DFT results

When NaBaVF6 [P312, no. 149] (biaxially strained by +1% in the (0001) plane, cell otherwise fixed) is calculated with sX-LDA, the largest spin moment on one atom is 1.925 μB.

When NiPd7Al8 [Cm] is calculated with PET-OMat-S (machine-learned potential), the shear modulus (Hill average) is 30.06 GPa, the Young's modulus (Hill average) is 83.19 GPa, the Poisson's ratio (Hill average) is 0.384, the longitudinal speed of sound in a polycrystal is 4.799 km/s, the transverse speed of sound in a polycrystal is 2.085 km/s and the elastic Debye temperature is 282.4 K.

We ran r²SCAN+D4 on Sr2AuP [R3m, no. 160] and found that its hole mass (harmonic mean over directions) is 1.637 m_e.

We ran PBEsol on Mg3Cd3S4Se2 [P3m1, no. 156] ((0001) plane strained biaxially by -1.5%) and found that its electron effective mass is 0.17 m_e.